[transition-state theory on HSE06-D3(BJ)//r²SCAN+rVV10] OH-terminated amorphous HfO2 (6.7 OH nm⁻²), reaction O-H* + HfI4 → O-HfI3* + HI at a full inhibitor layer of bis(dimethylamino)dimethylsilane (bound by SiMe2(NMe2)2 + H* → SiC4H12N* + C2H7N; 1.7 per nm²), less one molecule per cell,, 1.19 nm² periodic slab, gas held at 10 Pa (remark: not checked against measurements; one patch of a glass that a learned potential made; other bonds change too; with estimated vibrations): −kB d ln k_des/d(1/T) of the gaseous product at 250 °C = 0.69 eV, base-10 logarithm of the product desorption rate constant in s⁻¹ at 250 °C = 8.8
[transition-state theory on optB88-vdW//r²SCAN+rVV10] amorphous SiO2 with 4.1 OH per nm², reaction O-H* + Hf(NMe2)4 → O-Hf(NMe2)3* + HNMe2 (Hf(NMe2)4 = tetrakis(dimethylamido)hafnium) at a full inhibitor layer of tris(dimethylamino)(methyl)silane (bound by SiMe(NMe2)3 + H* → SiC5H15N2* + C2H7N; 1.4 per nm²), less one molecule per cell,, 1.45 nm² cell, gas at 10 Pa (remark: not checked against measurements; an upper limit; one patch of a glass that a learned potential made; other bonds change too; the slab has a lower form; with estimated vibrations): −kB d ln k_des/d(1/T) of the gaseous product at 250 °C = 0.69 eV, base-10 logarithm of the product desorption rate constant in s⁻¹ at 250 °C = 10.2